Computed values

According to PBE0@PBE, the (110) face of β-gallium nitride (film 9.7 angstroms in thickness) has an electron affinity (EA) of 3.7 eV. In experiments on GaN (wurtzite, P63mc), the electron affinity is 4.1 eV (298 K).
According to PBEsol, the (10-11) face of rhombohedral carbon (R-3) (H-passivated thin film, t = 3.9 Å) has an electron affinity (EA) of 1.1 eV.
At the PBE level, the (100) face of tetragonal ordered Hf0.25Zr0.25Ti0.5O2 (I-4m2) (film 10.2 angstroms in thickness) shows an electron affinity (EA) of 4.1 eV.
At the HSE06@PBE level, an ultrathin sheet of HgGeBrCl5 (remark: doubtful) shows an electron affinity (EA) of 4.6 eV.
At the HSE06@PBE level, the (010) face of monoclinic lithium hafnate (C2/c) (film 13.4 angstroms in thickness) shows an electron affinity (EA) of 1.9 eV.
According to HSE06@PBE, an ultrathin sheet of monoclinic yttrium chloride (C2/m) (thickness 1 layer) has an electron affinity (EA) of 2.7 eV.
At the PW91 level, a neutral selenium vacancy in a sheet of tungsten diselenide (supercell size: 36 atoms) (remark: doubtful) shows an electron affinity (EA) of 4.0 eV.
According to r2SCAN, the (11-20) face of rhombohedral ordered Na0.5K0.5Cl (R-3m) (film 10.6 angstroms in thickness) has an electron affinity (EA) of 1.2 eV.
At the PBEsol level, the (010) face of arsenopyrite iron arsenic sulfide (film 5.6 angstroms in thickness) (remark: doubtful) shows an electron affinity (EA) of 4.7 eV.
At the PBE+D3(BJ) level, an ultrathin sheet of trigonal ordered GaSe0.5S0.5 (P3m1) (number of layers: 2) shows an electron affinity (EA) of 3.8 eV.
According to PBE, the (11-20) face of trigonal Al3PAsSb (P3m1) (film 8.2 angstroms in thickness) has an electron affinity (EA) of 4.2 eV.
According to LDA, the (11-20) face of trigonal ordered Mg0.5Zn0.5O (P3m1) (film 9.8 angstroms in thickness) has an electron affinity (EA) of 4.1 eV.
According to r2SCAN, an ultrathin sheet of ScBiSSeTe (remark: doubtful) has an electron affinity (EA) of 4.9 eV.
According to PBEsol, an ultrathin sheet of SnPb3S2Se2 (remark: doubtful) has an electron affinity (EA) of 3.3 eV.
At the PBE level, a sheet of BiSb3Se2Te4 shows an electron affinity (EA) of 4.3 eV.
At the LDA level, the (11-20) face of rhombohedral ordered Ge0.5Sn0.5S0.5Se0.5 (R3m) (film 6.0 angstroms in thickness) shows an electron affinity (EA) of 4.2 eV.